Simulation summary

Q: What does r²SCAN give for NbPd₅Pt₆ (Immm)?
A: The elastic stiffness C11 is 296 GPa, the elastic stiffness C12 is 191 GPa, the elastic stiffness C13 is 215 GPa, the elastic stiffness C22 is 299 GPa, the elastic stiffness C23 is 195 GPa and the elastic stiffness C33 is 292 GPa.